CsAgCuTaTe4 (space group Ama2) by DFT-r2SCAN => tensile modulus 15 GPa
BiZn4Sb7O16 (space group Pm) by r²SCAN+rVV10 => tensile modulus 38 GPa